Calculated properties

Q: What does PBEsol give for TlPF6 (thallous hexafluorophosphate) in R-3m, #166 (-0.8% equibiaxial strain in (0001))?
A: The energy relative to the unstrained structure is 0.200 meV per atom and the mean in-plane normal stress in the tension-positive convention is -0.269 GPa.

Q: What does MACE-MPA-0 (machine-learned potential) give for Si2CGe in Fmm2, #42 (uniaxial strain ∥ [001]: -2.4%)?
A: The energy relative to the unstrained structure is 2.148 meV per atom and the longitudinal stress in uniaxial tension (+) or compression (−) is -1.793 GPa.